ordered WS1.2Se0.8 [Cm, no. 8] by HSE06@PBE => calculated E_g 1.51 eV